Computed values

[r2SCAN with HSE06 band edges] Ba2 Hf1 O6 Ti1 [P4mm], Ti-site Al: FWHM at 300 K of the luminescence from electron capture by a centre of charge 0 = 0.65 eV
[r2SCAN with HSE06 band edges] B2 Mg2 O5 [P-1], B-site Be, on the 2i (0.16, 0.12, 0.83) site (remark: further charges may be stable): FWHM at 300 K of the luminescence from electron capture by a centre of charge 0 = 0.86 eV
[HSE06] CaLu0.5Al1.5O4 [Pnma], random solid solution: calculated SOC-corrected band gap = 5.81 eV, calculated bowing parameter b of the energy gap = 2.19 eV, optical bowing coefficient including spin–orbit interaction = 2.87 eV
[r2SCAN] Ca5Si2N6 [C2/m], (001) surface, ending in half a plane of Ca over Si, from the bulk band edges (remark: The ionisation energy lies outside the usual range, so it may be wrong): ionization potential (IP) = 1.53 eV